At the r²SCAN+rVV10 level, the Wulff shape of monoclinic (P21/c) ZrO2 (with water at a chemical potential of -1.5 eV from a free molecule's energy at 0 K, built from the faces (-101), (-111), (001), (010), (011), (100), (101), (110), (111)) (remark: not checked against measurements) shows an area share of the (101) faces of 3 %.